Simulation summary

We ran HSE06+rVV10 on r2SCAN+rVV10 geometries on one vanadium atom on an unsupported GaSe monolayer with one selenium vacancy on the upper side (remark: not checked against measurements; assumes that the spin changes freely; leaving the opening costs more) and found that its E_b for penetration through the sheet, from the most stable site is 2.81 eV.
When single Nb atom on freestanding 1H-MoTe2 monolayer with one Te vacancy in the top Te layer is calculated with r2SCAN+rVV10 (remark: not checked against measurements; the top is a crossing of two electronic states; assumes that the spin changes freely; leaving the opening costs more), the E_b for penetration through the sheet, from the most stable site is 3.80 eV.
We ran HSE06+rVV10 on r2SCAN+rVV10 geometries on one Y atom on substrate-free monolayer 1H-MoTe2 with one vacant Mo site (remark: not checked against measurements; leaving the opening costs more) and found that its E_b for penetration through the sheet, from the most stable site is 4.65 eV.
When an isolated Ta atom on suspended defect-free single-layer 2H-MoS2, strained 4% biaxially in tension is calculated with r2SCAN+rVV10 (remark: not checked against measurements; the highest hop lies on one face, not in the crossing; assumes that the spin changes freely), the E_b for penetration through the sheet, from the most stable site is 2.76 eV.
We ran HSE06+rVV10 on r2SCAN+rVV10 geometries on one Ga atom on a free-standing 1H-MoSe2 sheet with a MoSe3 vacancy complex cut from the top side, three Se neighbours of the missing Mo being absent (remark: not checked against measurements; leaving the opening costs more) and found that its E_b for penetration through the sheet, from the most stable site is 0.82 eV.
When one Hf atom on free-standing monolayer GaSe with one Se vacancy in the upper face is calculated with rev-vdW-DF2 on r2SCAN+rVV10 geometries (remark: not checked against measurements; the highest hop lies on one face, not in the crossing; assumes that the spin changes freely; leaving the opening costs more; a lower state that displaces an atom of the sheet isn't counted), the E_b for penetration through the sheet, from the most stable site is 2.35 eV.
When W adatom on a free-standing 1H-MoS2 monolayer with two neighbouring V_S2 column vacancies, top and bottom S missing in each is calculated with HSE06+rVV10 on r2SCAN+rVV10 geometries (remark: not checked against measurements; leaving the opening costs more; at its deepest site the atom has taken the place of one Mo, which it pushed off), the E_b for penetration through the sheet, from the most stable site is 2.03 eV.
We ran HSE06+rVV10 on r2SCAN+rVV10 geometries on isolated Mo atom on substrate-free 1T-HfSe2 single layer with a cross-layer Se vacancy pair on nearest-neighbour top and bottom sites (remark: not checked against measurements; may not be converged; the empty opening is metastable) and found that its E_b for penetration through the sheet, from the most stable site is 1.31 eV.
We ran HSE06+rVV10 on r2SCAN+rVV10 geometries on isolated Sn atom on substrate-free 1T-PtSe2 single layer with a cross-layer Se vacancy pair on nearest-neighbour top and bottom sites (remark: not checked against measurements; leaving the opening costs more) and found that its E_b for penetration through the sheet, from the most stable site is 1.49 eV.
When one V atom on free-standing monolayer 1H-MoSe2 with one Mo vacancy is calculated with RPBE on r2SCAN+rVV10 geometries (remark: not checked against measurements; leaving the opening costs more), the E_b for penetration through the sheet, from the most stable site is 5.88 eV.
When one Mg atom on free-standing monolayer 1H-MoTe2 with two Te vacancies, one in each face and as close as they can be is calculated with rev-vdW-DF2 on r2SCAN+rVV10 geometries (remark: not checked against measurements; may not be converged; assumes that the spin changes freely; leaving the opening costs more; at its deepest site the atom has taken the place of one Mo, which it pushed off), the E_b for penetration through the sheet, from the most stable site is 0.70 eV.
We ran r2SCAN+rVV10 on Sb single atom on pristine 1T-phase ZrS2 monolayer, free-standing (remark: not checked against measurements) and found that its E_b for penetration through the sheet, from the most stable site is 3.06 eV.